DFT results

| Crystal | Symmetry | Case | Functional | Remark | Substitution energy E<sub>sub</sub> [eV] |
|---|---|---|---|---|---|
| orthorhombic Sc<sub>4</sub>Ga<sub>3</sub>Ge | Pmm2, #25 | Sn-for-Ga substitution (site 1 of 3), 1 of 12 replaced | PET-OMAD-S (machine-learned potential) | - | 0.0 |
| trigonal La<sub>9</sub>In<sub>3</sub>N<sub>2</sub> | P-3m1, #164 | C-for-N substitution, 1 of 4 replaced | r2SCAN+D4 | - | 2.4 |
| tetragonal BeHgGeSe<sub>4</sub> | I-4, #82 | In-for-Ge substitution, 1 of 5 replaced | r2SCAN+D3(BJ) | doubtful: it includes the strain energy of another functional's geometry | 0.3 |
| 2H-tantalum diselenide | - | Sn-for-Ta substitution, 1 of 8 replaced | r2SCAN+D3(BJ) | doubtful: the cell's symmetry or starting geometry may have kept it from a lower structure | 3.4 |